DFT results

When an O atom (bonded to 1 In, 1 Ga and 1 Zn; 3.42 Å from the defect) at interstitial H (charge -1; as a hydroxyl; nearest metals Ga at 2.5 Å, Ga at 2.7 Å, In at 2.7 Å, Ga at 3.3 Å and Zn at 3.3 Å) in low-density non-crystalline InGaZnO4 (mass density 5.24 g/cm³) is calculated with r²SCAN (remark: not checked against measurements; a learned potential made the glass; metals trap two of the electrons, and in HSE06 such forms are almost never as stable as charge +1; includes a lasting rearrangement of the glass; without the cell's charged background, about 0.2 eV higher per unit of positive charge; with the core hole its sign may differ), the initial-state O 1s binding-energy shift (relative to its element's mean in the defect-free film) is 0.20 eV and the initial-state O 1s binding-energy shift (relative to the same atom without the defect) is -0.56 eV.

When an O atom (bonded to 1 In and 3 Zn; 3.42 Å from the defect) at interstitial H (charge -1; as H on metal; nearest metals In at 1.9 Å, In at 2.0 Å, Zn at 3.1 Å, Zn at 3.3 Å and Zn at 3.5 Å) in amorphous In-Ga-Zn oxide (In:Ga:Zn = 2:1:2) is calculated with r²SCAN (remark: not checked against measurements; a learned potential made the glass; usually not the lowest form at this charge; includes a lasting rearrangement of the glass; without the cell's charged background, about 0.2 eV higher per unit of positive charge; with the core hole its sign may differ), the initial-state O 1s binding-energy shift (relative to its element's mean in the defect-free film) is -0.06 eV and the initial-state O 1s binding-energy shift (relative to the same atom without the defect) is 0.12 eV.

We ran r²SCAN on an O atom (bonded to 1 In and 2 Zn; 3.80 Å from the defect) at interstitial H (charge -1; as a hydroxyl; nearest metals In at 2.7 Å, In at 2.8 Å, In at 2.9 Å, Ga at 2.9 Å and Ga at 2.9 Å) in a-InGaZnO (In:Ga:Zn = 2:1:1) (remark: not checked against measurements; a learned potential made the glass; metals trap two of the electrons, and in HSE06 such forms are almost never as stable as charge +1; includes a lasting rearrangement of the glass; without the cell's charged background, about 0.2 eV higher per unit of positive charge; with the core hole its sign may differ) and found that its initial-state O 1s binding-energy shift (relative to its element's mean in the defect-free film) is -0.11 eV and its initial-state O 1s binding-energy shift (relative to the same atom without the defect) is 0.40 eV.

When an O atom (bonded to 1 In, 1 Ga and 1 Zn; 3.29 Å from the defect) at an O vacancy holding one H (charge -1; as H on metal; the missing O was bonded to 2 In, 1 Ga and 1 Zn; nearest metals Zn at 1.8 Å, In at 1.8 Å, Zn at 2.5 Å, In at 2.7 Å and In at 3.5 Å) in a-InGaZnO (In:Ga:Zn = 4:1:1) is calculated with r²SCAN (remark: not checked against measurements; a learned potential made the glass; it may ionize in a larger cell; metals trap two of the electrons, and in HSE06 such forms are almost never as stable as charge +1; without the cell's charged background, about 0.2 eV higher per unit of positive charge; with the core hole its sign may differ), the initial-state O 1s binding-energy shift (relative to its element's mean in the defect-free film) is 0.06 eV and the initial-state O 1s binding-energy shift (relative to the same atom without the defect) is -0.24 eV.

We ran r²SCAN on an O atom (bonded to 1 In and 3 Zn; 2.78 Å from the defect) at an O vacancy (charge +2; the missing O was bonded to 1 In and 3 Zn; nearest metals Zn at 1.9 Å, Zn at 2.1 Å, In at 2.2 Å, Zn at 2.5 Å and Zn at 3.6 Å) in a-InGaZnO (In:Ga:Zn = 1:1:4) (remark: not checked against measurements; a learned potential made the glass; without the cell's charged background, about 0.2 eV higher per unit of positive charge; with the core hole its sign may differ) and found that its initial-state O 1s binding-energy shift (relative to its element's mean in the defect-free film) is 0.55 eV and its initial-state O 1s binding-energy shift (relative to the same atom without the defect) is 0.50 eV.

We ran r²SCAN on an O atom (bonded to 2 Ga and 1 Zn; 3.81 Å from the defect) (the lower in shift of 2 such) at an O vacancy holding one H (charge -1; as H on metal; the missing O was bonded to 3 Ga; nearest metals Ga at 1.4 Å, In at 2.1 Å, Zn at 2.4 Å, Ga at 3.3 Å and Ga at 3.4 Å) in a-InGaZnO (In:Ga:Zn = 1:3:2) (remark: not checked against measurements; a learned potential made the glass; metals trap two of the electrons, and in HSE06 such forms are almost never as stable as charge +1; without the cell's charged background, about 0.2 eV higher per unit of positive charge; with the core hole its sign may differ) and found that its initial-state O 1s binding-energy shift (relative to its element's mean in the defect-free film) is 0.12 eV and its initial-state O 1s binding-energy shift (relative to the same atom without the defect) is -0.06 eV.

We ran r²SCAN on an O atom (bonded to 1 In and 3 Zn; 3.32 Å from the defect) at an O vacancy (charge 0; the missing O was bonded to 3 In and 2 Zn; nearest metals In at 1.5 Å, Zn at 2.2 Å, Zn at 2.3 Å, In at 2.6 Å and In at 2.6 Å) in amorphous indium zinc oxide with an atomic In:Zn ratio of 1:5 (remark: not checked against measurements; a learned potential made the glass; with the core hole its sign may differ) and found that its initial-state O 1s binding-energy shift (relative to its element's mean in the defect-free film) is -0.32 eV and its initial-state O 1s binding-energy shift (relative to the same atom without the defect) is 0.08 eV.